Computed values

We ran PET-OMAD-S (machine-learned potential) on Co2HfSi2 (No. 139) (at 6 GPa) and found that its second-order elastic constant C44 is 122.0 GPa, its polycrystalline Poisson's ratio ν (Hill average) is 0.280, its vL (polycrystal) is 6.295 km/s, its vt (polycrystal) is 3.482 km/s and its ΘD (elastic) is 496.4 K.
Experiment gives unstrained CaMgC2O6 (dolomite, R-3) a thermal conductivity of 5.5 W/(m K) (polycrystal, 298 K), a thermal conductivity of 4.7 W/(m K) (single crystal, in the basal plane, 298 K) and a thermal conductivity of 4.3 W/(m K) (single crystal, along c, 298 K). When dolomite CaMgC2O6 (+0.5% uniaxial strain along [0001]) is calculated with r2SCAN meta-GGA, the lowest q = 0 optical phonon frequency ν_opt (minus sign if imaginary) is 153.0 cm^-1, the average lattice thermal conductivity at 300 K is 7.597 W/(m·K), the lattice thermal conductivity perpendicular to the c axis at 300 K is 8.052 W/(m·K), the lattice contribution to the c-axis thermal conductivity at 300 K is 6.685 W/(m·K) and the average lattice thermal conductivity of the isotopically pure crystal at 300 K is 7.648 W/(m·K).
We ran r2SCAN+D3(BJ) on HgHBr (No. 1) (remark: doubtful) and found that its atomic volume is 26 Å³ per atom.
When Sr2MnO2Cl2 (No. 139) is calculated with DFT (PBEsol), the vt (polycrystal) is 2.724 km/s and the ΘD (elastic) is 346.3 K.
We ran DFT (PBEsol) on YScZnAg (No. 99) (remark: doubtful) and found that its ab-plane electron-phonon resistivity at 300 K is 48.23 micro-ohm cm, its λe-ph is 0.457 and its electron MFP at 300 K is 3.043 nm.
We ran AM05 on Pd3Cu (No. 123) and found that its DOS within ~0.4 eV of EF is 1.416 states/eV per atom.
When GeSi2C3 (No. 8) (+2% biaxial strain in the (001) plane, other dimensions held) is calculated with GFN1-xTB (tight binding), the strain energy per atom is 13.03 meV per atom and the average in-plane normal stress (+ tensile, − compressive) is 8.362 GPa.
When half-Heusler ScRhTe is calculated with TPSSh, the atomic volume is 20 Å³ per atom.